Simulation summary

Pb3LaO4Cl (I4mm) by r²SCAN+rVV10 → lowest optical phonon frequency ω<sub>opt</sub>(Γ) 33 1/cm, highest Γ-point phonon frequency including LO–TO splitting 521 1/cm, smallest principal static dielectric constant 8.93
Rb2PdSe2 (Immm) by r²SCAN+rVV10 → lowest optical phonon frequency ω<sub>opt</sub>(Γ) 55 1/cm, highest Γ-point phonon frequency including LO–TO splitting 244 1/cm
rhombohedral NaGeBr<sub>3</sub> (#161) by r²SCAN+rVV10 → lowest optical phonon frequency ω<sub>opt</sub>(Γ) 27 1/cm, highest Γ-point phonon frequency including LO–TO splitting 219 1/cm, mean polar phonon frequency 125 1/cm
monoclinic BiAg<sub>2</sub>Tl<sub>3</sub>Te<sub>4</sub> (#12) by r²SCAN+rVV10 → lowest optical phonon frequency ω<sub>opt</sub>(Γ) 26 1/cm, highest phonon frequency 126 1/cm
cubic Ir<sub>2</sub>CdTe<sub>4</sub> (#227) by r²SCAN+rVV10 → lowest optical phonon frequency ω<sub>opt</sub>(Γ) 68 1/cm, highest phonon frequency 202 1/cm
tetragonal TlInTe2 (I4/mcm) by r²SCAN+rVV10 → lowest optical phonon frequency ω<sub>opt</sub>(Γ) 22 1/cm, highest Γ-point phonon frequency including LO–TO splitting 189 1/cm
rhombohedral Pt<sub>2</sub>KSe<sub>3</sub> (#166) by r²SCAN+rVV10 → lowest optical phonon frequency ω<sub>opt</sub>(Γ) 53 1/cm, highest Γ-point phonon frequency including LO–TO splitting 232 1/cm
orthorhombic MgBaHF<sub>3</sub> (#36) by r²SCAN+rVV10 → lowest optical phonon frequency ω<sub>opt</sub>(Γ) 64 1/cm, highest Γ-point phonon frequency including LO–TO splitting 1303 1/cm, mean polar phonon frequency 105 1/cm
MgBe2P2 (P-3m1) by r²SCAN+rVV10 → lowest optical phonon frequency ω<sub>opt</sub>(Γ) 172 1/cm, highest Γ-point phonon frequency including LO–TO splitting 574 1/cm
monoclinic Zn<sub>2</sub>Si<sub>2</sub>O<sub>9</sub>B<sub>2</sub> (#4) by r²SCAN+rVV10 → lowest optical phonon frequency ω<sub>opt</sub>(Γ) -21 1/cm, highest Γ-point phonon frequency including LO–TO splitting 1436 1/cm
monoclinic TlGeI<sub>2</sub>Cl (#8) by r²SCAN+rVV10 → lowest optical phonon frequency ω<sub>opt</sub>(Γ) 24 1/cm, highest Γ-point phonon frequency including LO–TO splitting 298 1/cm, mean polar phonon frequency 34 1/cm
monoclinic BiSeI (#12) by r²SCAN+rVV10 → lowest optical phonon frequency ω<sub>opt</sub>(Γ) 37 1/cm, highest Γ-point phonon frequency including LO–TO splitting 183 1/cm
tetragonal Au<sub>2</sub>PdO<sub>4</sub> (#88) by DFT-r2SCAN → lowest optical phonon frequency ω<sub>opt</sub>(Γ) 108 1/cm, maximum zone-center phonon frequency without the nonanalytic correction 628 1/cm
triclinic As<sub>2</sub>Te<sub>3</sub>O<sub>11</sub> (#2) by r²SCAN+D4 → lowest optical phonon frequency ω<sub>opt</sub>(Γ) 55 1/cm, highest Γ-point phonon frequency including LO–TO splitting 894 1/cm, smallest principal static dielectric constant 4.55
monoclinic HfNa<sub>2</sub>O<sub>3</sub> (#12) by r²SCAN+rVV10 → lowest optical phonon frequency ω<sub>opt</sub>(Γ) 99 1/cm, highest Γ-point phonon frequency including LO–TO splitting 643 1/cm
Tl2I3Br (P4/mmm) by r²SCAN+rVV10 → lowest optical phonon frequency ω<sub>opt</sub>(Γ) 5 1/cm, highest Γ-point phonon frequency including LO–TO splitting 176 1/cm
Ca(ClO2)2 (C2/m) by r²SCAN+rVV10 → lowest optical phonon frequency ω<sub>opt</sub>(Γ) 53 1/cm, highest Γ-point phonon frequency including LO–TO splitting 893 1/cm
orthorhombic ZnTl<sub>2</sub>Te<sub>2</sub> (#72) by r²SCAN+rVV10 → lowest optical phonon frequency ω<sub>opt</sub>(Γ) 31 1/cm, highest Γ-point phonon frequency including LO–TO splitting 183 1/cm
tetragonal ZnMo<sub>2</sub>Ta<sub>2</sub>Ti<sub>3</sub> (#123) by DFT-r2SCAN → lowest optical phonon frequency ω<sub>opt</sub>(Γ) -34 1/cm, maximum zone-center phonon frequency without the nonanalytic correction 263 1/cm
Lu2ZnSe4 (Fd-3m) by r²SCAN+rVV10 → lowest optical phonon frequency ω<sub>opt</sub>(Γ) 47 1/cm, highest phonon frequency 231 1/cm
tetragonal ZnSe<sub>2</sub>C<sub>2</sub>N<sub>2</sub> (#82) by r²SCAN+rVV10 → lowest optical phonon frequency ω<sub>opt</sub>(Γ) 62 1/cm, highest Γ-point phonon frequency including LO–TO splitting 2219 1/cm
LiAlI4 (I-4) by r²SCAN+rVV10 → lowest optical phonon frequency ω<sub>opt</sub>(Γ) 38 1/cm, highest Γ-point phonon frequency including LO–TO splitting 361 1/cm
hexagonal Ga<sub>3</sub>PdIr<sub>2</sub>Ti<sub>3</sub> (#189) by DFT-r2SCAN → lowest optical phonon frequency ω<sub>opt</sub>(Γ) 101 1/cm, maximum zone-center phonon frequency without the nonanalytic correction 294 1/cm
tetragonal NaF (#84) by r²SCAN+rVV10 → lowest optical phonon frequency ω<sub>opt</sub>(Γ) 69 1/cm, highest Γ-point phonon frequency including LO–TO splitting 429 1/cm
hexagonal SrLiPO<sub>4</sub> by r²SCAN+rVV10 → lowest optical phonon frequency ω<sub>opt</sub>(Γ) -45 1/cm, highest Γ-point phonon frequency including LO–TO splitting 1137 1/cm
RbN3 (C2/m) by r²SCAN+rVV10 → lowest optical phonon frequency ω<sub>opt</sub>(Γ) 123 1/cm, highest Γ-point phonon frequency including LO–TO splitting 2207 1/cm
alpha-MgSO<sub>4</sub> by r²SCAN+rVV10 → lowest optical phonon frequency ω<sub>opt</sub>(Γ) 157 1/cm, highest Γ-point phonon frequency including LO–TO splitting 1304 1/cm
cubic YNa<sub>3</sub>F<sub>6</sub> (#225) by r²SCAN+rVV10 → lowest optical phonon frequency ω<sub>opt</sub>(Γ) -143 1/cm, highest Γ-point phonon frequency including LO–TO splitting 559 1/cm
rhombohedral Sn<sub>2</sub>SeI<sub>2</sub> (#166) by r²SCAN+rVV10 → lowest optical phonon frequency ω<sub>opt</sub>(Γ) 40 1/cm, highest Γ-point phonon frequency including LO–TO splitting 158 1/cm, mean polar phonon frequency 40 1/cm
Cs2AgYCl6 (Fm-3m) by r²SCAN+rVV10 → lowest optical phonon frequency ω<sub>opt</sub>(Γ) 21 1/cm, highest Γ-point phonon frequency including LO–TO splitting 311 1/cm
rhombohedral Hf<sub>3</sub>N<sub>4</sub> (#166) by r²SCAN+rVV10 → lowest optical phonon frequency ω<sub>opt</sub>(Γ) 62 1/cm, highest Γ-point phonon frequency including LO–TO splitting 790 1/cm, mean polar phonon frequency 143 1/cm
tetragonal OsLaH<sub>8</sub> (#119) by DFT-PBEsol → lowest optical phonon frequency ω<sub>opt</sub>(Γ) 60 1/cm, maximum zone-center phonon frequency without the nonanalytic correction 1917 1/cm, vibrational frequency of hydrogen moving in phase with its own copies 1137 1/cm